Simulation summary

Compound	Space group	Case	Theory	Remark	Result
tetragonal Rh₂SrAs₂	#139	(100) surface plane, 4.0 Å film	HSE06	-	work function 4.6 eV
triclinic MnKCl₃	#2	neutral V_Cl defect (site 3 of 3), 30-atom cell	r2SCAN	-	net spin moment of the cell 1 μB; largest spin moment on one atom 4.386 μB
AlCe	-	(110) thin film, about 9 Å thick	PBEsol	-	density of states within about 0.2 eV of the Fermi level 3.048 states/eV per atom; spin polarisation near the Fermi level 59.63 %; largest spin moment on one atom 0.940 μB
orthorhombic Cu₄Hf₃Si₄	#71	-	r2SCAN	-	lattice constant a 3.892 Å; lattice constant b 6.330 Å; lattice constant c 12.93 Å; density 9.403 g/cm³; mean distance to the nearest neighbour 2.456 Å; mean distance from Hf to its 6 nearest neighbours 2.791 Å
In5Ga3PAs7	Pmm2	Zn substituting for Ga (next to 3 As and 1 P), 1 in 6	r2SCAN	-	substitution energy 0.7 eV
tetragonal Zn₅La₄Ca	#123	(110) surface plane, 5.2 Å film	r2SCAN	-	surface energy 0.9 J/m2
SrV2O5	P21/m	-	PBEsol+DMFT	-	largest lasting moment of a d shell in the paramagnet 0.992 μB; largest instantaneous moment of a d shell 1.580 μB
hexagonal PtSc₆Te₂	#189	-	PET-MAD-S 1.6 (machine-learned potential)	-	bulk modulus 73 GPa
monoclinic W₂Si₁₄GeC₁₅	#8	-	SCAN+rVV10	-	density of states within about 0.4 eV of the Fermi level 0.153 states/eV per atom
monoclinic BiY₆Se₅	#12	S_Se defect (site 2 of 3), 1 in 15	HSE06	-	density of states within about 0.4 eV of the Fermi level 0.387 states/eV per atom
tetragonal AgAu₃Sc₂	#99	(110) surface plane, 9.9 Å film	r2SCAN	-	surface energy 1.2 J/m2
ScAuZnIn	F-43m	(110) surface, 9.4 Å film	optB88-vdW	doubtful: it includes the strain energy of another functional's geometry	surface energy 1.0 J/m2
monoclinic Ga₂La₃Ge₄	#12	-	PBEsol	-	lowest optical phonon at the zone centre (negative if imaginary) 58.42 cm⁻¹
rhombohedral CaSrF₂	#166	-	SevenNet-l3i5 (machine-learned potential)	-	shear modulus (Hill average) 23.00 GPa; Young's modulus (Hill average) 56.54 GPa; elastic constant C11 78.22 GPa; elastic constant C12 25.91 GPa; elastic constant C13 14.31 GPa; elastic constant C33 55.03 GPa
tetragonal CuAg₂PSe₄	#82	-	r2SCAN	-	calculated widest gap near the Fermi level 0.642 eV; calculated gap between filled and empty levels 0.642 eV
rhombohedral WSiC₂	#160	-	PET-MAD-S 1.6 (machine-learned potential)	-	shear modulus (Hill average) 46.16 GPa; Young's modulus (Hill average) 130.0 GPa; elastic constant C11 371.6 GPa; elastic constant C12 153.5 GPa; elastic constant C13 144.1 GPa; elastic constant C33 525.6 GPa